Task: estimate the r2SCAN+rVV10//rev-vdW-DF2 result for the reaction CH2CH(CH2)O* + O* → CH2CH(CH)O* + OH* on Rh(100) (remark: not checked against measurements).
Answer: reaction energy with each species adsorbed separately 0.07 eV

Task: estimate the RPBE//rev-vdW-DF2 result for the elementary step AlClI<sub>2</sub>* → AlI<sub>2</sub>* + Cl* on the Al/Cu-terminated η2-CuAl(001) surface, with cell axes ordered b < c < a (remark: this method puts whole depositions too far uphill).
Answer: reaction energy with each species adsorbed separately 0.08 eV

Task: estimate the r2SCAN+rVV10//rev-vdW-DF2 result for PH<sub>3</sub>(a) → PH<sub>2</sub>(a) + H(a) on the Si-terminated (110) face of Mo<sub>5</sub>Si<sub>3</sub> (remark: not checked against measurements).
Answer: reaction energy with each species adsorbed separately -0.99 eV

Q: What does RPBE//r2SCAN+rVV10 give for the reaction O-Zr(C5H5)(NMe2)2* + OH → O-Zr(C5H5)(NMe2)(NMeCH2)* + H2O (hydrogen abstraction by a radical; following O-H* + ZrCp(NMe2)3 → O-Zr(C5H5)(NMe2)2* + HNMe2; the grafted Zr is bonded to one O of the surface) on (101)-oriented alpha-cristobalite SiO<sub>2</sub> with a silanol number of 4.9 OH/nm2 (all single silanols) (1.63 nm² supercell) (remark: not checked against measurements)?
A: The energy of the separated products relative to the separated reactants is -1.37 eV.

Task: estimate the r2SCAN+rVV10 result for the reaction N-Zr(NMe2)3* + NH3 + NH3 → N-Zr(NH2)(NMe2)2* + HNMe2 + NH3 (co-reactant's ligand exchange; following N-H* + Zr(NMe2)4 → N-Zr(NMe2)3* + HNMe2; the grafted Zr is bonded to one NH and one NH2 of the surface) on β-Si<sub>3</sub>N<sub>4</sub>(0001) (NH<sub>2</sub>: 6.0/nm², NH: 6.0/nm²) (1.50 nm² supercell) (remark: not checked against measurements).
Answer: energy of the separated products relative to the separated reactants 0.27 eV, net energy change from isolated reactants to isolated products at the most favorable site examined -0.02 eV, energy of reaction with all products still adsorbed, relative to the isolated reactants -0.75 eV and E<sub>des</sub>, both gas-phase products 1.03 eV

Q: What does r2SCAN on r2SCAN+rVV10 geometries give for the reaction Ga-O + H2O → Ga-OH + H-O of one molecule with one Ga-O bond in amorphous phase of InGaZnO<sub>4</sub> (at one 1.84 Å bond picked for a low transition state and for a low product, with the attacked Ga bonded to 4 O, and the leaving O to 2 Ga and 1 Zn at angles of 111° and 123° to the bond) (remark: the same calculation in r2SCAN+rVV10 missed its lab check on reaction energies; a learned potential made the glass; other bonds change too; the search is unsure in glasses with a metal; the molecule splits at another bond first; the attacked bond doesn't fully break)?
A: The product-state energy with the free molecule plus empty glass as the zero of energy (negative = more stable) is -0.58 eV.

Task: estimate the RPBE//r2SCAN+rVV10 result for the reaction AlCl3 → AlCl2* + Cl* (dissociative adsorption) on bare Ta(110) (1.23 nm² cell) (remark: not checked against measurements; other bonds change too).
Answer: reaction energy from separated reactants to product -2.78 eV

Q: What does RPBE//r2SCAN+rVV10 give for the etch step (*Ge)(*GeF)(*Si)SiF + F(g) → (*GeF)(*Si)SiF2 + *Ge• (F• breaking the Si-Ge back bond, from the Si side) on Si<sub>0.5</sub>Ge<sub>0.5</sub>(100)-(2×1) with its dimer atoms each bearing one F (initial Si site coordination: 1 F at 1.59 Å + 1 Si at 2.36 Å + 2 Ge at 2.39/2.47 Å, A<sub>cell</sub> = 1.22 nm²) (remark: not checked against measurements; its electronic state is in doubt; one random arrangement of the alloy)?
A: The reaction energy relative to the separated reactants is -3.49 eV.

Task: estimate the PBE0-D3(BJ) on r2SCAN+rVV10 geometries result for the reaction Si-O + HBr → Si-Br + H-O of one molecule with one Si-O bond in amorphous phase of HfSiO<sub>4</sub> (for cleavage of one typical 1.63 Å bond between the Si under attack (bound to 4 O) and the departing O (bound to 1 Si and 1 Hf, bond angle 137°)) (remark: the same calculation in r2SCAN+rVV10 missed its lab check on reaction energies; a learned potential made the glass; other bonds change too; the search is unsure in glasses with a metal; the molecule splits at another bond first).
Answer: product-state energy with the free molecule plus empty glass as the zero of energy (negative = more stable) 0.72 eV

Task: estimate the rev-vdW-DF2 result for the elementary step Si(CH<sub>3</sub>)<sub>2</sub>(OC(CH<sub>3</sub>)(CHC(CH<sub>3</sub>)(O)))* → Si(CH<sub>3</sub>)<sub>2</sub>* + acac* over Pt(111) (acac: acetylacetonate) (remark: not checked against measurements).
Answer: reaction energy with each species adsorbed separately 0.55 eV

Q: What does RPBE//rev-vdW-DF2 give for CH<sub>3</sub>C(C)OH* → CH<sub>2</sub>C(C)OH* + H* on Ir(100) (remark: not checked against measurements)?
A: The reaction energy with each species adsorbed separately is 0.25 eV.

Task: estimate the optB88-vdW//rev-vdW-DF2 result for the reaction Al(MeCp)Cl2* → AlCl2* + (MeCp)* on Al-terminated D023-ZrAl3(110) (remark: this method puts whole depositions too far uphill).
Answer: reaction energy with each species adsorbed separately 0.17 eV

Task: estimate the ωB97M-V//r2SCAN+rVV10 result for the etch step SOCl2(g) → Cl (on 4 Sr) + SOCl (on 1 O and 3 Sr), with the surface's Ti-O, Sr-O, Sr-O and Sr-O parted (SOCl2 breaking its S-Cl bond) on bare tetragonal SrTiO3(001), SrO-ended (1.21 nm² cell) (remark: not checked against measurements).
Answer: reaction energy relative to the separated reactants -5.25 eV

Task: estimate the r2SCAN+rVV10//rev-vdW-DF2 result for the reaction Hf(cyclo[C(CH2)CHCHCHCH])(CH3O)(MeCp)(CH3)* → Hf(CH3O)(MeCp)(CH3)* + cyclo[C(CH2)CHCHCHCH]* on Hf/N-terminated HfN(100) (remark: this method puts whole depositions too far uphill; an adsorbate's ring lies on the surface, and has nearly left its metal).
Answer: reaction energy with each species adsorbed separately -0.09 eV

Task: estimate the RPBE//rev-vdW-DF2 result for the reaction Ti(N(CH3)2)3(Cp)* → Ti(CH3NCH2)(N(CH3)2)2(Cp)* + H* on Si-terminated TiSi(210) (axes b < c < a) (remark: this method puts whole depositions too far uphill).
Answer: reaction energy with each species adsorbed separately 1.12 eV

Task: estimate the r2SCAN+rVV10 result for the reaction Zr-O + NH3 → Zr-NH2 + H-O of one molecule with one Zr-O bond in amorphous phase of Zr<sub>2</sub>Al<sub>2</sub>O<sub>7</sub> (for one 2.02 Å Zr–O linkage taken as typical, its attacked Zr having 7 bonds to O and its outgoing O having 1 to Al and 2 to Zr, at 106° and 121° to the linkage) (remark: this method missed its lab check on reaction energies; a learned potential made the glass; other bonds change too; the search is unsure in glasses with a metal; the attacked bond doesn't fully break; includes a lasting rearrangement of the glass).
Answer: product-state energy with the free molecule plus empty glass as the zero of energy (negative = more stable) 2.05 eV